compound & space group & case & theory & average DOS within approximately ±0.2 eV of the Fermi level [states/eV per atom] & mean magnitude of the group velocity on the Fermi surface [10⁵ m/s] \\
\hline
AuCuAl & P3m1 & at 9 GPa & revTPSS & 0.286 & 9.081 \\